Calculated properties

TlBiCl4 (Cmmm) was studied in PBEsol, where its volume equals 34.1 Å³ per atom.
Within PBEsol, Cd2HgS2Te (P3m1) is found to have a volume of 27.7 Å³ per atom.
Within PBE, Ba4AlFeNb2O12 (Amm2) is found to have a volume of 13.5 Å³ per atom.
Pb4CdSTe4 (R3m) was studied in PET-OMat-S (machine-learned potential), where its volume equals 32.3 Å³ per atom.